hexagonal lanthanum sesquioxide in #164, Al-F pair (Al(La)–F(O)), charge 0, spin 1/2, on the O site with 6 La at a mean 2.73 Å, about C1 symmetry, nucleus: La with 7 O at 2.33 to 2.74 Å, 3.86 Å from the atom with the most spin by HSE06 hybrid DFT (remark: the cell is far too small for this state; the isotropic part lacks core polarization) -> A_iso(¹³⁹La) 22.1 MHz, axial component T of the ¹³⁹La A-tensor (A∥ = a_iso + 2T) -0.35 MHz